Formula	Symmetry	Case	Theory	Remark	Result
NaIn3	No. 221	-	r2SCAN meta-GGA	doubtful	DOS within ~0.4 eV of EF 0.374 states/eV per atom
Sr8MgIn2	Immm	-	r2SCAN meta-GGA	-	DOS within ~0.4 eV of EF 0.794 states/eV per atom
Pt3Ni4Al7	No. 123	-	BLYP	-	DOS within ~0.4 eV of EF 0.397 states/eV per atom
Pd3Te2Se2	No. 8	-	HISS	-	DOS within ~0.4 eV of EF 0.349 states/eV per atom; energy of mixing ΔE_mix (reference states: Pd3Te4 and Pd3Se4, both in space group C2/m) 6.728 meV atom⁻¹
Nb2VMo	F-43m	Hf substituting for V, 1 in 8	HSE06 hybrid DFT	-	DOS within ~0.4 eV of EF 0.967 states/eV per atom
Sr3Rh8B6	No. 69	neutral Rh-site vacancy (site 3 of 3), 34-atom cell	r²SCAN+SOC	-	DOS within ~0.4 eV of EF 0.259 states/eV per atom
Pt2Pd13	No. 2	neutral Pd-site vacancy (site 1 of 7), 30-atom cell	HSE06 hybrid DFT	-	DOS within ~0.4 eV of EF 1.245 states/eV per atom
Mg2LaPt2	I4/mmm	-	HSE06 hybrid DFT	-	DOS within ~0.4 eV of EF 0.385 states/eV per atom
Ba2As	No. 225	neutral As-site vacancy, 24-atom cell	DFT (PBEsol)	-	DOS within ~0.4 eV of EF 0.930 states/eV per atom
MgPd14In	No. 123	neutral H interstitial, 32-atom cell	r2SCAN meta-GGA	-	DOS within ~0.4 eV of EF 1.077 states/eV per atom
SrAgIn2	No. 63	-	HSE03	-	DOS within ~0.4 eV of EF 0.334 states/eV per atom
Rh3Ni2	No. 139	Ag atom occupying a Rh lattice site (next to 4 Ni and 8 Rh), 1 in 15	DFT (PBEsol)	-	DOS within ~0.4 eV of EF 1.696 states/eV per atom
WZn6	No. 225	neutral W-site vacancy, 28-atom cell	HSE06 hybrid DFT	-	DOS within ~0.4 eV of EF 0.233 states/eV per atom
RaSr2PdO5	No. 71	-	N12	-	DOS within ~0.4 eV of EF 0.522 states/eV per atom
HfSi2	No. 15	Gd atom occupying a Hf lattice site, 1 in 10	DFT (PBEsol)	-	DOS within ~0.4 eV of EF 0.242 states/eV per atom; spin polarization near the Fermi level -6.05 %; total spin moment per cell 6.959 μ_B; largest single-site spin moment (m_max) 6.888 μ_B
TaWS2Se2	P3m1	neutral Se-on-W antisite, 24-atom cell	r²SCAN+rVV10	-	DOS within ~0.4 eV of EF 0.440 states/eV per atom
Sc5Te8	No. 12	-	LAK	-	DOS within ~0.4 eV of EF 0.283 states/eV per atom
ZrTiN	No. 59	Hf atom occupying a Zr lattice site, 25% Hf	v2-sregTM	-	DOS within ~0.4 eV of EF 0.681 states/eV per atom
1T-PtTe2	-	Ni atom occupying a Pt lattice site, 1 in 9	r2SCAN meta-GGA	-	DOS within ~0.4 eV of EF 0.367 states/eV per atom
La9ScSn2	No. 123	In atom occupying a Sn lattice site, 1 in 4	r²SCAN+SOC	-	DOS within ~0.4 eV of EF 1.270 states/eV per atom
Sr2NiCuSb2	No. 187	-	TPSS	doubtful	DOS within ~0.4 eV of EF 0.437 states/eV per atom
Hf4SnC2Bi	No. 187	-	DFT-LDA	doubtful	DOS within ~0.4 eV of EF 0.400 states/eV per atom
ZrTiPd2Cu2Al2	No. 115	neutral antisite Cu on the Pd sublattice, 32-atom cell	optPBE-vdW	-	DOS within ~0.4 eV of EF 0.427 states/eV per atom
Sc2In4Te3S5	No. 6	-	DFT-LDA	-	DOS within ~0.4 eV of EF 0.328 states/eV per atom
MoVS3Se	No. 25	neutral vanadium-site vacancy (next to 2 S and 4 Se), 24-atom cell	HSE06+D3(BJ)	-	DOS within ~0.4 eV of EF 0.382 states/eV per atom
Ta2GaC MAX phase	P63/mmc	-	r²SCAN+rVV10	-	DOS within ~0.4 eV of EF 0.333 states/eV per atom
Sr2TiPd3As4	No. 115	-	DFT (PBEsol)	-	DOS within ~0.4 eV of EF 0.470 states/eV per atom; G_Hill 32.16 GPa; Hill-averaged Young's modulus 86.89 GPa; elastic stiffness coefficient c11 137.9 GPa; elastic stiffness coefficient c12 65.20 GPa; elastic stiffness coefficient c13 83.17 GPa
Pt2PdAl	No. 127	Ga atom occupying an Al lattice site, 1 in 8	HSE06 hybrid DFT	doubtful: the cells may differ in a second way, such as a distortion that only some of them made, so their differences needn't come from the stated change	DOS within ~0.4 eV of EF 0.403 states/eV per atom
Mo3VS5Se3	No. 156	neutral antisite vanadium on the Mo sublattice (site 2 of 3), 36-atom cell	r2SCAN meta-GGA	-	DOS within ~0.4 eV of EF 0.180 states/eV per atom; spin polarization near the Fermi level -19.04 %; total spin moment per cell 3.011 μ_B; largest single-site spin moment (m_max) 0.978 μ_B
La5As4Bi	R-3m	neutral La vacancy (site 1 of 3), 40-atom cell	DFT (PBEsol)	-	DOS within ~0.4 eV of EF 0.453 states/eV per atom
Hf2Ga2Al	No. 127	-	HSE06 hybrid DFT	-	DOS within ~0.4 eV of EF 0.342 states/eV per atom
ZrNiInSe3	No. 63	neutral Zr-site vacancy, 36-atom cell	r2SCAN meta-GGA	-	DOS within ~0.4 eV of EF 0.587 states/eV per atom